Simulation summary

Calculations on Co1 Pd2 (I4/mmm, #139) with r2SCAN yield an absorption cross section per unit volume of a small sphere in water from 400 to 700 nm of 15 μm²/μm³ and an absorption cross section per unit volume of a small sphere in water from 700 to 1350 nm of 3.6 μm²/μm³.